formula; space group; case; theory; remark; E_form [eV]
tetragonal Sr2Cu3Se2O2; I4/mmm, #139; neutral point defect V_Sr, 36-atom cell, from the pure elements; r2SCAN meta-GGA; doubtful: a missing or small moment may come from starting with too little spin, or none; 5.5
cubic FeSeS; P213, #198; neutral point defect Se_S, 24-atom cell, from the pure elements; rMS-RPBEl; doubtful: it includes the strain energy of another functional's geometry; 0.3
monoclinic CdHg4ZnS6; Cm, #8; neutral point defect V_Hg (site 1 of 2), 36-atom cell, from the pure elements; HSE06 hybrid DFT; doubtful: it includes the strain energy of another functional's geometry; 3.4
VCoGe; F-43m; neutral Ge-on-V antisite, 24-atom cell, from the pure elements; GGA-PBEsol; -; 1.5
tetragonal Sr2CuNi3P4; P-4m2, #115; neutral point defect Ni_P (site 2 of 3), 30-atom cell, from the pure elements; HSE06 hybrid DFT; doubtful: it includes the strain energy of another functional's geometry; 1.1
orthorhombic SrSnO3 (strontium stannate); C2221, #20; neutral point defect V_O (site 3 of 4), 40-atom cell, from the pure elements; GGA-PBEsol; -; 3.7
rhombohedral Y8CGe3Te4; R-3m, #166; neutral point defect V_Te (site 2 of 2), 32-atom cell, from the pure elements; r2SCAN+rVV10; -; 4.0
tetragonal MgRuFeP2; I-4m2, #119; neutral point defect V_Ru, 25-atom cell, from the pure elements; OFR2; -; 1.1
monoclinic Ga2Al2AsSb3; Cm, #8; neutral point defect V_Sb (site 5 of 6), 48-atom cell, from the pure elements; HSE06 hybrid DFT; doubtful: it includes the strain energy of another functional's geometry; 3.6
monoclinic MgCdZnS3; Cm, #8; neutral point defect V_S (next to 1 Cd, 2 Mg and 1 Zn), 36-atom cell, from the pure elements; GGA-PBEsol; -; 3.5
rhombohedral Sr2TeBr2; R-3m, #166; neutral point defect Te_Br, 35-atom cell, from the pure elements; MACE-MPA-0+D3(BJ) (machine-learned potential); -; 2.2
rhombohedral SrRhF6; R-3m, #166; neutral point defect H_i, 24-atom cell, from the pure elements; SevenNet-l3i5 (machine-learned potential); -; -0.6
triclinic K2SnSe3; P-1, #2; neutral point defect V_Sn, 36-atom cell, from the pure elements; DFT-LDA; doubtful: it includes the strain energy of another functional's geometry; 2.1
CoNi2CuAl4; R-3m; neutral Cu vacancy, 32-atom cell, from the pure elements; r2SCAN-L; doubtful: it includes the strain energy of another functional's geometry; 0.0
Cd3ZnSSe3; Pm; neutral Se vacancy (site 3 of 3), 32-atom cell, from the pure elements; optB88-vdW; doubtful: it includes the strain energy of another functional's geometry; 1.7
monoclinic SrAuO2; C2/m, #12; neutral point defect V_Sr, 24-atom cell, from the pure elements; DFT-LDA; doubtful: it includes the strain energy of another functional's geometry; 7.8